Calculated properties

When gaseous CoCl2(tmeda) (name: dichloro(tetramethylethylenediamine)cobalt) is calculated with G0W0@ωB97X-D3(BJ)//ωB97X-D3(BJ) (remark: not checked against measurements), the binding energy of occupied level 31 (counted from the highest, with levels of like energy grouped) is 16.0 eV, the binding energy of occupied level 32 (counted from the highest, with levels of like energy grouped) is 16.1 eV, the binding energy of occupied level 33 (counted from the highest, with levels of like energy grouped) is 16.5 eV, the binding energy of occupied level 34 (counted from the highest, with levels of like energy grouped) is 16.6 eV, the binding energy of occupied level 35 (counted from the highest, with levels of like energy grouped) is 17.1 eV and the binding energy of occupied level 36 (counted from the highest, with levels of like energy grouped) is 17.7 eV.